With DFT-LDA, we obtain for a (001)-oriented surface of SnZr2 [Pnma, orthorhombic] (4.6 Å film) a near-Fermi-level density of states (DOS, window half-width ≈ 0.2 eV) of 1.228 states/eV per atom.